Computed values

amorphous Al40.5Si34.5Y15Ti10 oxide by HSE06 (remark: a learned potential made the glass) → calculated E_g including tail states 4.80 eV
melt-quenched amorphous Mg20Si17.2Ti2.8O60 by HSE06 (remark: a learned potential made the glass) → calculated E_g including tail states 4.68 eV
melt-quenched amorphous Mg23.7Al15.1Ta4.3O57 by HSE06 (remark: a learned potential made the glass) → calculated E_g including tail states 5.09 eV
melt-quenched amorphous Si14.9Mg14.5Al10.7Ti2.6O41.3N16.1 by HSE06 (remark: a learned potential made the glass) → calculated E_g including tail states 3.90 eV